Simulation summary

[DFT-PBEsol] scheelite-type CaMoO4 (I41/a): bulk modulus = 82 GPa; vs measured: bulk modulus 80.5 GPa (single crystal, 298 K, Reuss value from single-crystal elastic constants)
[MACE-MPA-0 (machine-learned potential)] hexagonal ZrNi3Ge2 (P63/mmc, no. 194): bulk modulus = 165 GPa
[DFT-r2SCAN] monoclinic Ag2In2Te3Se (C2, no. 5): bulk modulus = 44 GPa
[DFT-PBEsol] Zr4SeS7 (R3m): bulk modulus = 42 GPa